r2SCAN meta-GGA gives tetragonal Sn4Au3PtLa2 [P-4m2] a La 5d projected DOS at the Fermi level (states/eV per La atom) of 0.77, a La 4f projected DOS at the Fermi level (states/eV per La atom) of 0.12, a Pt 5d projected DOS at the Fermi level (states/eV per Pt atom) of 0.32, an Au 5d projected DOS at the Fermi level (states/eV per Au atom) of 0.10, a Sn 5s projected DOS at the Fermi level (states/eV per Sn atom) of 0.067 and a Sn 5p projected DOS at the Fermi level (states/eV per Sn atom) of 0.37.
r2SCAN meta-GGA predicts that LaIrGe [P63/mmc] has a La 5d projected DOS at the Fermi level (states/eV per La atom) of 0.62, a La 4f projected DOS at the Fermi level (states/eV per La atom) of 0.11, an Ir 5d projected DOS at the Fermi level (states/eV per Ir atom) of 0.64, a Ge 4s projected DOS at the Fermi level (states/eV per Ge atom) of 0.034 and a Ge 4p projected DOS at the Fermi level (states/eV per Ge atom) of 0.60.
r2SCAN meta-GGA predicts that hexagonal CuDyGe [P63mc] has a Dy 5d projected DOS at the Fermi level (states/eV per Dy atom) of 0.27, a Cu 3d projected DOS at the Fermi level (states/eV per Cu atom) of 0.057, a Ge 4s projected DOS at the Fermi level (states/eV per Ge atom) of 0.004 and a Ge 4p projected DOS at the Fermi level (states/eV per Ge atom) of 0.081.
r2SCAN meta-GGA gives tetragonal CuTiLa2As2O2 [P-4m2] a La 5d projected DOS at the Fermi level (states/eV per La atom) of 0.099, a La 4f projected DOS at the Fermi level (states/eV per La atom) of 0.024, a Ti 3d projected DOS at the Fermi level (states/eV per Ti atom) of 1.20, a Cu 3d projected DOS at the Fermi level (states/eV per Cu atom) of 0.052, an As 4s projected DOS at the Fermi level (states/eV per As atom) of 0.003 and an As 4p projected DOS at the Fermi level (states/eV per As atom) of 0.064.
r2SCAN meta-GGA predicts that orthorhombic Ga4Au3Sr2Si2 [Cmmm] has a Sr 4d projected DOS at the Fermi level (states/eV per Sr atom) of 0.36, an Au 5d projected DOS at the Fermi level (states/eV per Au atom) of 0.079, a Ga 4s projected DOS at the Fermi level (states/eV per Ga atom) of 0.055, a Ga 4p projected DOS at the Fermi level (states/eV per Ga atom) of 0.33 and a Si 3p projected DOS at the Fermi level (states/eV per Si atom) of 0.35.
r2SCAN meta-GGA gives tetragonal ZnZrHf [I4mm] a Hf 5d projected DOS at the Fermi level (states/eV per Hf atom) of 0.80, a Zr 4d projected DOS at the Fermi level (states/eV per Zr atom) of 0.83 and a Zn 3d projected DOS at the Fermi level (states/eV per Zn atom) of 0.016.
r2SCAN meta-GGA predicts that tetragonal CuIr3Sr2Ge4 [P-4m2] has a Sr 4d projected DOS at the Fermi level (states/eV per Sr atom) of 0.46, an Ir 5d projected DOS at the Fermi level (states/eV per Ir atom) of 0.64, a Cu 3d projected DOS at the Fermi level (states/eV per Cu atom) of 0.13, a Ge 4s projected DOS at the Fermi level (states/eV per Ge atom) of 0.046 and a Ge 4p projected DOS at the Fermi level (states/eV per Ge atom) of 0.44.
r2SCAN meta-GGA predicts that orthorhombic Sn2AuAg5 [Pbam] has an Ag 4d projected DOS at the Fermi level (states/eV per Ag atom) of 0.056, an Au 5d projected DOS at the Fermi level (states/eV per Au atom) of 0.10, a Sn 5s projected DOS at the Fermi level (states/eV per Sn atom) of 0.11 and a Sn 5p projected DOS at the Fermi level (states/eV per Sn atom) of 0.63.
r2SCAN meta-GGA predicts that triclinic Cu5Pd4Si [P-1] has a Pd 4d projected DOS at the Fermi level (states/eV per Pd atom) of 0.18, a Cu 3d projected DOS at the Fermi level (states/eV per Cu atom) of 0.11 and a Si 3p projected DOS at the Fermi level (states/eV per Si atom) of 0.37.
r2SCAN meta-GGA predicts that orthorhombic Zr5C4N [Immm] has a Zr 4d projected DOS at the Fermi level (states/eV per Zr atom) of 0.19, a C 2p projected DOS at the Fermi level (states/eV per C atom) of 0.14 and a N 2p projected DOS at the Fermi level (states/eV per N atom) of 0.081.
r2SCAN meta-GGA gives trigonal Au2CuPt3 [P-3m1] a Pt 5d projected DOS at the Fermi level (states/eV per Pt atom) of 0.64, a Cu 3d projected DOS at the Fermi level (states/eV per Cu atom) of 0.19 and an Au 5d projected DOS at the Fermi level (states/eV per Au atom) of 0.086.
r2SCAN meta-GGA gives rhombohedral Cu3Ca2Si [R-3m] a Ca 3d projected DOS at the Fermi level (states/eV per Ca atom) of 0.42, a Cu 3d projected DOS at the Fermi level (states/eV per Cu atom) of 0.086 and a Si 3p projected DOS at the Fermi level (states/eV per Si atom) of 0.42.